Formula  Symmetry  Case  Theory  Remark  Result
monoclinic gallium oxide  -  Ca–Ti defect pair ($\mathrm{Ca_{Ga}}$–$\mathrm{Ti_{Ga}}$), charge 0, on the Ga site with 6 O at 1.94 to 2.07 Å, atom: O with 1 Ti at 1.81 Å, 1 Ga at 1.85 Å and 1 Ca at 2.26 Å, 1.8 Å from the defect  r²SCAN ΔSCF  such values missed their lab check  core-level O 1s binding-energy shift (relative to the same site in the perfect crystal) 0.06 eV; core-level O 1s binding-energy shift (relative to the mean over O's sites in the perfect crystal) -0.16 eV; initial-state part of the O 1s shift (relative to the same site in the perfect crystal) 0.32 eV; final-state (screening) part of the O 1s shift (relative to the same site in the perfect crystal) -0.26 eV
SiO$_{2}$/4H-SiC structure (polar faces) after nitridation  -  O atom (bonded to 2 Si at 1.65 Å with an angle of 134°; 1.5 Å from the defect's centre; 0.9 Å into the amorphous SiO2 from the interface at the Si face (0001) of 4H-SiC) at an O vacancy with added H (charge 0; spin moment 1 μB; 1.6 Å into the amorphous SiO2 from the interface at the Si face (0001) of 4H-SiC) in a stack  r²SCAN ΔSCF on HSE06 geometries  atoms' shifts narrowly missed their lab check; one small model of the interface; the mean of any spin-split line; a lower structure may be missing  core-level O 1s binding-energy shift (relative to the same atom without the defect) -0.08 eV
amorphous Al$_{2}$O$_{3}$/amorphous InGaZnO$_{4}$ heterostructure  -  O atom (bonded to 3 Al at 1.80 to 1.98 Å; 4.7 Å from the defect's centre; 1.2 Å into the amorphous Al2O3 from the interface) at an O vacancy (charge +2; 2.0 Å into the amorphous Al2O3 from the interface) in a stack  PBEsol ΔSCF on HSE06 geometries  atoms' shifts narrowly missed their lab check; one small model of the interface; includes a wider rearrangement of the stack; not converged with the cell's size  core-level O 1s binding-energy shift (relative to the mean line inside the amorphous Al2O3 without the defect) 0.64 eV; initial-state part of the O 1s shift (relative to the mean line inside the amorphous Al2O3 without the defect) 0.83 eV
amorphous HfO$_{2}$/amorphous InGaZnO$_{4}$ heterostructure  -  O atom (bonded to 1 H at 1.00 Å and 3 Hf at 2.15 to 2.29 Å; bonded to the added H; 3.5 Å into the amorphous HfO2 from the interface) at an O vacancy with added H (charge +3; 2.7 Å into the amorphous HfO2 from the interface) in a stack  r²SCAN ΔSCF on HSE06 geometries  atoms' shifts narrowly missed their lab check; one small model of the interface; includes a wider rearrangement of the stack; atoms move off their sites; the passivant doesn't stay bonded at the defect  core-level O 1s binding-energy shift (relative to the same atom without the defect) 1.50 eV
adsorbate-free Ni(111)  -  O atom (in ClMoO2; bonded to Mo, and to Ni of the surface; one of 2 alike) of the adsorbed product of the step MoO2Cl2 → MoO2Cl* + Cl*, surface concentration Γ = 1.20 nm⁻²  PBEsol ΔSCF on r²SCAN+rVV10 geometries  not checked against measurements; the product may have lower forms  core-level O 1s binding-energy shift (relative to O bonded to Mo in gaseous MoO2Cl2, after adding the adsorbate-free surface's work function) -2.94 eV
amorphous In-Ga-Zn oxide (In:Ga:Zn = 1:3:2)  -  O atom (neighbours Ga at 1.79 Å (which has 4 O), Ga at 1.96 Å (5 O), In at 2.33 Å (4 O); 3.23 Å from the defect) at an O vacancy with one H 2.5 Å away (charge -1; as H on metal; the missing O was bonded to 2 In, 1 Ga and 1 Zn; the metals nearest to the vacant site are In at 1.8 Å, In at 1.9 Å, Ga at 2.3 Å, Zn at 2.5 Å and Zn at 3.7 Å)  LAK ΔSCF on r²SCAN geometries  not checked against measurements; a learned potential made the glass; metals trap two of the electrons, and in HSE06 such forms are almost never as stable as charge +1; without the cell's charged background, about 0.2 eV higher per unit of positive charge  core-level O 1s binding-energy shift (relative to its element's mean in the defect-free film) -0.49 eV
dehydrated a-SiO$_{2}$ (strained, exposed Si sites, 1.4 free OH nm⁻²)  -  O atom (in CH3O3S; bonded to S; one of 2 alike) of reacted MeSO3H (split into CH3O3S (on Si) and H (on O)), surface concentration Γ = 0.69 nm⁻²  PBEsol ΔSCF on r²SCAN+rVV10 geometries  not checked against measurements; one small patch, and a learned potential made the glass; the surface is metastable, as it has a lower form; other products may be lower  core-level O 1s binding-energy shift (relative to O bonded to S in gaseous MeSO3H) -0.19 eV
non-crystalline In–Ga–Zn oxide with [In]:[Ga]:[Zn] = 10:1:1  -  O atom (of a hydroxyl; neighbours In at 2.19 Å (which has 6 O), In at 2.20 Å (4 O); H at 0.992 Å; 0.99 Å from the defect) at interstitial H (charge -1; as a hydroxyl; nearest metals In at 2.7 Å, In at 2.8 Å, In at 2.8 Å, In at 3.0 Å and In at 3.0 Å)  LAK ΔSCF on r²SCAN geometries  a learned potential made the glass; metals trap two of the electrons, and in HSE06 such forms are almost never as stable as charge +1; includes a lasting rearrangement of the glass; without the cell's charged background, about 0.2 eV higher per unit of positive charge  core-level O 1s binding-energy shift (relative to its element's mean in the defect-free film) 0.65 eV
alpha-quartz germanium dioxide  -  F–vacancy defect pair ($\mathrm{F_{O}}$–$\mathrm{V_{O}}$), charge -1, atom: O with 2 Ge at 1.73 to 1.82 Å, 2.8 Å from the defect  r²SCAN ΔSCF  such values missed their lab check  core-level O 1s binding-energy shift (relative to the perfect crystal) -1.28 eV; initial-state part of the O 1s shift (relative to the perfect crystal) -1.10 eV; final-state (screening) part of the O 1s shift (relative to the perfect crystal) -0.18 eV
a-Ga-Zn-O (cation ratio Ga:Zn = 1:5)  -  O atom (of a hydroxyl; neighbours Zn at 1.98 Å (which has 4 O), Ga at 2.04 Å (5 O); H at 0.970 Å; 0.97 Å from the defect) at interstitial H (charge -1; as a hydroxyl; nearest metals Zn at 2.4 Å, Zn at 2.4 Å, Zn at 2.5 Å, Ga at 2.6 Å and Zn at 2.8 Å)  r²SCAN ΔSCF  a learned potential made the glass; metals trap two of the electrons, and in HSE06 such forms are almost never as stable as charge +1; without the cell's charged background, about 0.2 eV higher per unit of positive charge  core-level O 1s binding-energy shift (relative to its element's mean in the defect-free film) 1.01 eV
amorphous In-Ga-Zn oxide (In:Ga:Zn = 1:4:1)  -  O atom (neighbours Ga at 1.87 Å (which has 3 O), Zn at 2.08 Å (4 O), In at 2.17 Å (5 O), Ga at 2.29 Å (5 O); 2.87 Å from the defect) at an O vacancy holding two H (charge 0; as two H on metals; the missing O was bonded to 3 Ga; nearest metals Ga at 2.1 Å, Ga at 2.3 Å, Ga at 2.9 Å, Zn at 3.0 Å and Ga at 3.2 Å)  r²SCAN ΔSCF  not checked against measurements; a learned potential made the glass; includes a lasting rearrangement of the glass  core-level O 1s binding-energy shift (relative to its element's mean in the defect-free film) -0.11 eV
a-Ga-Zn-O (cation ratio Ga:Zn = 2:1)  -  O atom (neighbours Ga at 1.83 Å (which has 4 O), Zn at 1.89 Å (3 O), Zn at 2.06 Å (4 O); 3.32 Å from the defect) at an O vacancy (charge 0; the missing O was bonded to 2 Ga and 1 Zn; nearest metals Ga at 1.2 Å, Ga at 1.5 Å, Zn at 2.7 Å, Ga at 3.5 Å and Zn at 3.6 Å)  r²SCAN ΔSCF  not checked against measurements; a learned potential made the glass; includes a lasting rearrangement of the glass  core-level O 1s binding-energy shift (relative to its element's mean in the defect-free film) -0.51 eV
Si$_{0.5}$Ge$_{0.5}$(100)-(2×1) slab whose dimer atoms each carry one Cl  -  O atom (bonded to 2 Si of the surface; O-surface Si 1.62 to 1.63 Å) of reacted O3 (split into 2 × O (on Si) and O (on Ge and Si)), surface concentration Γ = 0.82 nm⁻²  r²SCAN ΔSCF on r²SCAN+rVV10 geometries  not checked against measurements; one random arrangement of the alloy; other products may be lower  core-level O 1s binding-energy shift (relative to O bonded to O in gaseous O3) -4.62 eV; initial-state part of the O 1s shift (relative to O bonded to O in gaseous O3) -1.93 eV; final-state (screening) part of the O 1s shift (relative to O bonded to O in gaseous O3) -2.69 eV
Si4O5N2 on Si(001)  -  O atom (bonded to 2 Si at 1.62 Å with an angle of 175°; 4.9 Å from the defect's centre; 0.5 Å into the amorphous Si4O5N2 from the interface) at an O vacancy (charge 0; 4.7 Å into the amorphous Si4O5N2 from the interface) in a stack  HSE06 ΔSCF  atoms' shifts narrowly missed their lab check; one small model of the interface  core-level O 1s binding-energy shift (relative to the same atom without the defect) -0.08 eV
amorphous SiO2 on amorphous InGaZnO4  -  O atom (bonded to 1 H at 1.04 Å and 2 Ga at 1.84 to 1.98 Å; bonded to the added H; 4.6 Å into the amorphous InGaZnO4 from the interface) at a Ga vacancy with added 3 H (charge 0; 3.0 Å into the amorphous InGaZnO4 from the interface) in a stack  PBEsol ΔSCF on HSE06 geometries  atoms' shifts narrowly missed their lab check; one small model of the interface; includes a wider rearrangement of the stack; an unsure alignment; atoms move off their sites  core-level O 1s binding-energy shift (relative to the mean line inside the amorphous InGaZnO4 without the defect) 0.86 eV; initial-state part of the O 1s shift (relative to the mean line inside the amorphous InGaZnO4 without the defect) 0.06 eV; final-state (screening) part of the O 1s shift (relative to the mean line inside the amorphous InGaZnO4 without the defect) 0.80 eV
non-crystalline In–Ga–Zn oxide with [In]:[Ga]:[Zn] = 3:1:2  -  O atom (neighbours Zn at 1.86 Å (which has 4 O), Zn at 1.95 Å (4 O), Zn at 1.99 Å (4 O), In at 2.45 Å (4 O); 3.61 Å from the defect) at an O vacancy with one H 2.1 Å away (charge -1; as H on metal; the missing O was bonded to 3 In; the metals nearest to the vacant site are In at 1.8 Å, In at 2.1 Å, In at 2.5 Å, In at 3.7 Å and In at 3.7 Å)  r²SCAN ΔSCF  not checked against measurements; a learned potential made the glass; the structure isn't a minimum in HSE06; it may ionize in a larger cell; metals trap two of the electrons, and in HSE06 such forms are almost never as stable as charge +1; without the cell's charged background, about 0.2 eV higher per unit of positive charge  core-level O 1s binding-energy shift (relative to its element's mean in the defect-free film) -0.41 eV
nitrided SiO2 on Si0.75Ge0.25(110) strained to Si  -  O atom (bonded to 2 Si at 1.61 to 1.64 Å with an angle of 159°; 3.1 Å from the defect's centre; 0.7 Å into the amorphous SiO2 from the interface) at a Si dangling bond (backed by two Si and one Ge) (charge 0; spin moment 1 μB; 0.7 Å into the Si0.75Ge0.25 from the interface) in a stack  HSE06 ΔSCF  atoms' shifts narrowly missed their lab check; one small model of the interface; the mean of any spin-split line  core-level O 1s binding-energy shift (relative to the mean line inside the amorphous SiO2 without the defect) -0.91 eV
amorphous In-Ga-Zn oxide (In:Ga:Zn = 5:1:6)  -  O atom (neighbours Zn at 1.96 Å (which has 4 O), Zn at 2.00 Å (4 O), In at 2.14 Å (5 O), In at 2.35 Å (6 O)), defect-free, quenched sample 5  LAK ΔSCF on r²SCAN geometries  not checked against measurements; a learned potential made the glass  core-level O 1s binding-energy shift (relative to its element's mean in the defect-free film) 0.06 eV
non-crystalline In–Ga–Zn oxide with [In]:[Ga]:[Zn] = 1:3:6  -  O atom (neighbours Zn at 1.89 Å (which has 3 O), Zn at 1.99 Å (5 O), Zn at 2.00 Å (4 O), In at 2.23 Å (5 O)), quenched structure 5, no defects  HSE06 ΔSCF on r²SCAN geometries  not checked against measurements; a learned potential made the glass  core-level O 1s binding-energy shift (relative to its element's mean in the defect-free film) -0.02 eV
bare zinc-blende ZnS(110)  -  O atom (bonded to H and C; donating an H bond to O) of intact adsorbed acetylacetone (enol), surface concentration Γ = 0.82 nm⁻²  HSE06 ΔSCF on r²SCAN+rVV10 geometries  not checked against measurements  core-level O 1s binding-energy shift (relative to O bonded to H and C in gaseous Hacac) 0.58 eV
hexagonal La$_{2}$O$_{3}$(0001) hydroxylated to 10.0 OH groups/nm²  -  surface O atom (bonded to 3 La, and to Al of the adsorbate; 0.3 Å below the adsorbate-free surface's top heavy atom; one of 2 alike) beside the adsorbed product of the step O-H* + O-AlMe(OiPr)* → (O)2Al(OiPr)* + CH4 (earlier: AlMe2(OiPr) monomer binds at O-H and loses Me as CH4), surface concentration Γ = 0.83 nm⁻²  HSE06 ΔSCF on r²SCAN+rVV10 geometries  its lab check passed, but had no case like this; one of several forms of this termination; the surface is metastable, as it has a lower form; the substrate's O line converged slowly; the product may have lower forms; a little less sure, as it converged slowly  core-level O 1s binding-energy shift (relative to the substrate's own line) 0.65 eV
adsorbate-free Ru(0001)  -  O atom (bonded to C and Si) of intact adsorbed (3-aminopropyl)triethoxysilane, surface concentration Γ = 0.63 nm⁻²  PBEsol ΔSCF on r²SCAN+rVV10 geometries  not checked against measurements; the hole is probably overscreened in this small cell; a charge-transfer final state, so the main line may lie higher  core-level O 1s binding-energy shift (relative to O bonded to C and Si in gaseous APTES, after adding the adsorbate-free surface's work function) 1.04 eV
amorphous HfO2 on monolayer MoS2  -  O atom (bonded to 1 O at 1.46 Å and 3 Hf at 2.09 to 2.29 Å; 1.5 Å from the defect's centre; 2.4 Å into the amorphous HfO2 from the interface) at an O dangling bond (backed by three Hf) (charge +1; 1.5 Å into the amorphous HfO2 from the interface) in a stack  HSE06 ΔSCF on HSE06+D3(BJ) geometries  atoms' shifts narrowly missed their lab check; one small model of the interface; the defect has rebonded away from its first site  core-level O 1s binding-energy shift (relative to the same atom without the defect) 3.52 eV
monoclinic zirconia  P2$_{1}$/c, No. 14  Hf–Y defect pair ($\mathrm{Hf_{Zr}}$–$\mathrm{Y_{Zr}}$), charge -1, atom: O with 2 Zr at 2.14 to 2.22 Å, 1 Hf at 2.18 Å and 1 Y at 2.25 Å, 2.2 Å from the defect  HSE06 ΔSCF on r²SCAN geometries  such values missed their lab check  core-level O 1s binding-energy shift (relative to the same site in the perfect crystal) -0.29 eV; core-level O 1s binding-energy shift (relative to the mean over O's sites in the perfect crystal) -0.05 eV
a-In-Zn-O (cation ratio In:Zn = 1:1)  -  O atom (neighbours Zn at 1.93 Å (which has 4 O), In at 2.16 Å (6 O), In at 2.21 Å (5 O), In at 2.23 Å (5 O); 2.73 Å from the defect) at an O vacancy holding one H (charge +1; as H on metal; the missing O was bonded to 2 In and 2 Zn; nearest metals Zn at 1.9 Å, In at 2.1 Å, Zn at 2.6 Å, In at 3.0 Å and In at 3.6 Å)  LAK ΔSCF on r²SCAN geometries  not checked against measurements; a learned potential made the glass; without the cell's charged background, about 0.2 eV higher per unit of positive charge  core-level O 1s binding-energy shift (relative to its element's mean in the defect-free film) 0.39 eV
amorphous Hf$_{0.5}$Zr$_{0.5}$O$_{2}$/amorphous SiO$_{2}$ heterostructure  -  O atom (bonded to 2 Zr at 2.05 to 2.15 Å and 1 Hf at 2.21 Å; 1.5 Å from the defect's centre; 3.2 Å into the amorphous Hf0.5Zr0.5O2 from the interface) at an O vacancy (charge +2; 2.7 Å into the amorphous Hf0.5Zr0.5O2 from the interface) in a stack  r²SCAN ΔSCF on HSE06 geometries  atoms' shifts narrowly missed their lab check; one small model of the interface; includes a wider rearrangement of the stack; atoms move off their sites  core-level O 1s binding-energy shift (relative to the same atom without the defect) 0.45 eV
Al$_{2}$O$_{3}$ on InP(001) with In termination  -  O atom (bonded to 2 Al at 1.78 to 1.81 Å and 1 In at 2.15 Å; 4.8 Å from the defect's centre; 1.2 Å into the amorphous Al2O3 from the interface) at an In dangling bond (backed by two P and one O) (charge +1; 0.9 Å into the InP from the interface) in a stack  PBEsol ΔSCF on HSE06 geometries  atoms' shifts narrowly missed their lab check; one small model of the interface; includes a wider rearrangement of the stack  core-level O 1s binding-energy shift (relative to the mean line inside the amorphous Al2O3 without the defect) 0.30 eV; initial-state part of the O 1s shift (relative to the mean line inside the amorphous Al2O3 without the defect) 0.97 eV; final-state (screening) part of the O 1s shift (relative to the mean line inside the amorphous Al2O3 without the defect) -0.67 eV
a-Ga-Zn-O (cation ratio Ga:Zn = 1:1)  -  O atom (neighbours Ga at 1.87 Å (which has 4 O), Ga at 1.89 Å (4 O), Ga at 1.91 Å (3 O); 2.98 Å from the defect) at an O vacancy (charge 0; the missing O was bonded to 1 Ga and 2 Zn; nearest metals Ga at 1.4 Å, Zn at 1.5 Å, Zn at 1.8 Å, Ga at 3.3 Å and Ga at 3.4 Å)  r²SCAN ΔSCF  not checked against measurements; a learned potential made the glass  core-level O 1s binding-energy shift (relative to its element's mean in the defect-free film) 0.46 eV
non-crystalline In–Ga–Zn oxide with [In]:[Ga]:[Zn] = 2:1:2  -  O atom (of a hydroxyl; neighbours Zn at 2.07 Å (which has 4 O), In at 2.13 Å (6 O), In at 2.19 Å (5 O); H at 0.998 Å; 1.0 Å from the defect) at interstitial H (charge +1; as a hydroxyl; nearest metals Zn at 2.4 Å, Zn at 2.4 Å, In at 2.5 Å, In at 2.6 Å and Ga at 2.7 Å)  HSE06 ΔSCF on r²SCAN geometries  a learned potential made the glass; without the cell's charged background, about 0.2 eV higher per unit of positive charge  core-level O 1s binding-energy shift (relative to its element's mean in the defect-free film) 1.67 eV
low-density a-InGaZnO$_{4}$ (ρ = 4.75 g/cm³)  -  O atom (of a hydroxyl; neighbours Ga at 2.05 Å (which has 5 O), Zn at 2.15 Å (4 O), In at 2.33 Å (5 O); H at 0.972 Å; 0.97 Å from the defect) at interstitial H (charge +1; as a hydroxyl; nearest metals Ga at 2.4 Å, Zn at 2.6 Å, In at 2.7 Å, Ga at 3.2 Å and Zn at 3.3 Å)  LAK ΔSCF on r²SCAN geometries  a learned potential made the glass; includes a lasting rearrangement of the glass; without the cell's charged background, about 0.2 eV higher per unit of positive charge  core-level O 1s binding-energy shift (relative to its element's mean in the defect-free film) 1.61 eV
amorphous SiO2 between TiN(001) electrodes with 1.7 more O per nm²  -  O atom (bonded to 2 Si at 1.62 to 1.65 Å with an angle of 127°; 2.8 Å from the defect's centre; 4.3 Å into the amorphous SiO2 from the electrode's outer plane) at N on O's site (1.9 Å into the amorphous SiO2 from the electrode's outer plane) in a stack  PBEsol ΔSCF on r²SCAN geometries  atoms' shifts narrowly missed their lab check; one small model of the interface  core-level O 1s binding-energy shift (relative to the same atom without the defect) -0.47 eV; initial-state part of the O 1s shift (relative to the same atom without the defect) -0.36 eV; final-state (screening) part of the O 1s shift (relative to the same atom without the defect) -0.11 eV
amorphous Ga-Zn oxide (Ga:Zn = 1:2)  -  O atom (neighbours Zn at 1.89 Å (which has 2 O), Zn at 1.92 Å (4 O), Zn at 1.95 Å (4 O); 2.8 Å from the defect) at an O vacancy (charge 0; the missing O was bonded to 4 Zn; nearest metals Zn at 1.4 Å, Zn at 1.4 Å, Zn at 1.7 Å, Zn at 3.1 Å and Zn at 3.4 Å)  LAK ΔSCF on r²SCAN geometries  not checked against measurements; a learned potential made the glass  core-level O 1s binding-energy shift (relative to its element's mean in the defect-free film) -0.92 eV